DFT results

Crystal, Space group, System, Functional, Result, measured
Ba1 La2 S4, "I-42d, No. 122", -, DFT-r2SCAN, density 5.01 g/cm³; energy above competing phases 22 meV/atom; cohesive energy 5.58 eV/atom, "Ba1 La2 S4 (Th3P4 type, I-43d): density = 5.09 g/cm³ (X-ray density)"
Nb1 Ru2 Y2, "C2/c, No. 15", -, DFT-r2SCAN, density 7.35 g/cm³; energy above competing phases 6 meV/atom; cohesive energy 5.79 eV/atom; states at Fermi level 0.73 per eV per atom, -
Ir4 Rh1, "I4/m, No. 87", -, DFT-r2SCAN, density 20.55 g/cm³; energy above competing phases 3 meV/atom; cohesive energy 6.78 eV/atom; states at Fermi level 0.99 per eV per atom, -
B4 O8 Si1, "P4322, No. 95", -, DFT-r2SCAN, density 1.61 g/cm³; energy above competing phases 58 meV/atom; cohesive energy 6.61 eV/atom, -
Ga1 O1 Ti2, "P63/mmc, No. 194", -, DFT-r2SCAN, density 5.92 g/cm³; energy above competing phases 106 meV/atom; cohesive energy 5.35 eV/atom; states at Fermi level 0.61 per eV per atom, -
Be2 Ge1 P4 Si1, "Pc, No. 7", -, DFT-r2SCAN, density 2.95 g/cm³; energy above competing phases 1 meV/atom; cohesive energy 4.11 eV/atom, -
Y4Sc3Mg, P-6m2, -, DFT-PBEsol, density 3.91 g/cm³; energy above competing phases 96 meV/atom; states at Fermi level 1.98 per eV per atom, -
Li4 Pb1 Tl3, "I4/mmm, No. 139", -, DFT-r2SCAN, density 8.36 g/cm³; energy above competing phases 0 meV/atom; cohesive energy 2.19 eV/atom; states at Fermi level 0.36 per eV per atom, -
Cs1 Ga1 Te2, "C2/c, No. 15", -, r²SCAN+rVV10, density 4.79 g/cm³; energy above competing phases 30 meV/atom; cohesive energy 3.07 eV/atom, -
1T-TiTe2, "P-3m1, No. 164", -, DFT-r2SCAN, density 5.82 g/cm³; energy above competing phases -36 meV/atom; cohesive energy 3.90 eV/atom; states at Fermi level 0.39 per eV per atom, "density = 6.26 g/cm³ (CdI2 type, X-ray diffraction), cohesive energy = 3.84 eV per atom (heats of formation)"
ZnHf2Zr3Ta2O16, P1, -, DFT-r2SCAN, density 8.38 g/cm³; energy above competing phases 44 meV/atom; cohesive energy 7.22 eV/atom, -
K2Ba2Te3, R-3m, -, r²SCAN+rVV10, density 4.31 g/cm³; cohesive energy 3.62 eV/atom, -
Cu1 Nb1, "P4/nmm, No. 129", -, DFT-r2SCAN, density 8.55 g/cm³; cohesive energy 5.00 eV/atom; states at Fermi level 1.009 per eV per atom, -
Ag3Hg2In, P2/c, -, DFT-PBEsol, density 12.28 g/cm³; energy above competing phases 30 meV/atom; states at Fermi level 0.28 per eV per atom, -
MgInSbSe, Pmn21, -, r²SCAN+rVV10, density 4.63 g/cm³; energy above competing phases 108 meV/atom; cohesive energy 3.22 eV/atom, -
Au1 Cl6 Ge2 Rb1, "Pa-3, No. 205", -, DFT-r2SCAN, density 3.54 g/cm³; cohesive energy 3.13 eV/atom, -
PaAl2Ge, P4/mmm, -, DFT-r2SCAN, density 7.62 g/cm³; energy above competing phases 8 meV/atom; cohesive energy 4.69 eV/atom; states at Fermi level 0.95 per eV per atom, -
K1 P3, "P1, No. 1", -, LAK, density 1.93 g/cm³; energy above competing phases 22 meV/atom, -
CuBe2O2F, R-3m, -, r²SCAN+U, density 4.36 g/cm³; energy above competing phases 13 meV/atom, -
Ca3Ga4Al7, C2/m, -, DFT-r2SCAN, density 3.58 g/cm³; energy above competing phases 35 meV/atom; cohesive energy 3.39 eV/atom; states at Fermi level 0.24 per eV per atom, -
As3 Ge1 Mn2, "Imm2, No. 44", -, DFT-r2SCAN, density 4.83 g/cm³; energy above competing phases 144 meV/atom; cohesive energy 3.33 eV/atom; states at Fermi level 0.26 per eV per atom, -
As2 Cs2 O16 Sn1 Ti1 W2, "P1, No. 1", -, DFT-r2SCAN, density 4.50 g/cm³; energy above competing phases 41 meV/atom; cohesive energy 5.30 eV/atom, -
GdFeCo, Imma, -, DFT-r2SCAN, density 9.21 g/cm³; energy above competing phases 62 meV/atom; cohesive energy 4.56 eV/atom; states at Fermi level 0.45 per eV per atom, -
Bi1 In1 Te1, "Pnma, No. 62", -, optB88-vdW, density 7.03 g/cm³; energy above competing phases -7 meV/atom, -
Ge1 Sn2, "P42/ncm, No. 138", -, DFT-r2SCAN, density 5.37 g/cm³; energy above competing phases 39 meV/atom, -
Ca4 Si7 Zn1, "C2, No. 5", -, DFT-r2SCAN, density 2.87 g/cm³; energy above competing phases 21 meV/atom; cohesive energy 3.98 eV/atom; states at Fermi level 0.25 per eV per atom, -
In2 O2 Y1, "R-3m, No. 166", -, DFT-r2SCAN, density 5.77 g/cm³; energy above competing phases 109 meV/atom; cohesive energy 5.06 eV/atom; states at Fermi level 0.16 per eV per atom, -
Cd2 In4 Mn1 Pb2, "Cmmm, No. 65", -, DFT-r2SCAN, density 8.31 g/cm³; energy above competing phases 80 meV/atom; cohesive energy 2.23 eV/atom; states at Fermi level 0.46 per eV per atom, -
Ca1 Cs2 H4, "I4/mmm, No. 139", -, DFT-r2SCAN, density 3.14 g/cm³; energy above competing phases -5 meV/atom; cohesive energy 2.28 eV/atom, -
Be2 C5 V4, "P-3m1, No. 164", nonmagnetic calculation, DFT-r2SCAN, density 5.12 g/cm³; cohesive energy 6.30 eV/atom; states at Fermi level 0.262 per eV per atom, -
Bi1 Ca1 Fe1 O6 Ti1, "R3, No. 146", -, r²SCAN+U, density 6.26 g/cm³, -
Co1 Li3 O8 Ta2, "C2/m, No. 12", -, r²SCAN+rVV10, density 6.51 g/cm³; energy above competing phases 142 meV/atom; cohesive energy 6.02 eV/atom, -